DFT results

[DFT-PBE] MgSn3 (space group P63/mmc) (remark: without LO-TO splitting): ω_max(Γ) = 145 cm-1